Calculated properties

With HSE, we obtain for an O vacancy with added 2 F near the interface of HfO2/SiO2 on Si0.75Ge0.25(001) strained to Si (0.1 Å deep in amorphous SiO$_2$, taking interface 1, its contact with the top (001) face of Si$_{0.75}$Ge$_{0.25}$, as the origin) (remark: one site in one model; a metastable level; this method missed its lab check) an E$_t$ − E$_v$ (+2/+1), Si$_{0.75}$Ge$_{0.25}$ of 0.09 eV.

Calculations on an O dangling bond (backed by one Si) near the interface of SiO2 on Si0.75Ge0.25(110) strained to Si (distance from interface 1 into the amorphous SiO$_2$: 5.8 Å) with TASK (remark: one site in one model; one charge is only metastable; the same calculation in HSE06 missed its lab check) yield an E$_t$ − E$_v$ (0/-1), Si$_{0.75}$Ge$_{0.25}$ of -0.58 eV.